Computed values

hexagonal W$_3$Te$_4$ (space group P6$_3$/m, No. 176) by r²SCAN → density 10.27 g/cm³, mean distance to the nearest neighbour 2.735 Å, lattice constant a 10.58 Å, lattice constant c 3.542 Å, mean distance from the W site to its 5 nearest neighbours 2.716 Å
tetragonal Co$_3$Ni$_5$ (space group P4/mmm, No. 123) by EAM (force field) → elastic constant C44 115.7 GPa, Poisson's ratio (Hill average) 0.313, longitudinal speed of sound in a polycrystal 5.641 km/s, transverse speed of sound in a polycrystal 2.944 km/s, elastic Debye temperature 441.1 K